Compound, Case, Functional, Remark, Result
hexagonal GaN (0001)A/hexagonal BN (0001), -, r2SCAN+rVV10, -, work of separation 0.60 J/m²; shortest distance across 1.58 Å; interface dipole -0.47 eV
P_Si at the PtSi(001)/Si(001) interface, 0.84·10¹⁴ at./cm², HSE, the reference site may not be converged; an idealized interface; the same calculation in r2SCAN failed its lab check, segregation energy (from the interior of Si) -0.98 eV; segregation energy (from the interior of PtSi) -2.02 eV; partition energy (inside PtSi less inside Si) 1.05 eV
"amorphous ZrO2 covered by crystalline Ti3TaC4, with 7 O/nm² at the interface", -, r²SCAN, a learned potential made the glass, work function of the parted electrode 5.468 eV
HfH2/6H-SiC (000-1) Schottky junction, -, r²SCAN, -, interface energy 2.03 J/m²